AM05+SOC predicts that triclinic GePb<sub>2</sub>Si<sub>2</sub>C<sub>4</sub>Sn (space group P1, #1) (remark: doubtful: it includes the strain energy of another functional's geometry) has a ΔE<sub>f</sub> of 0.73 eV atom⁻¹.

PET-MAD-S 1.6 (machine-learned potential) gives orthorhombic NbTaAu<sub>2</sub>Ag<sub>4</sub>Se<sub>4</sub>S<sub>4</sub> (space group Pmm2, #25) a ΔE<sub>f</sub> of -0.50 eV atom⁻¹.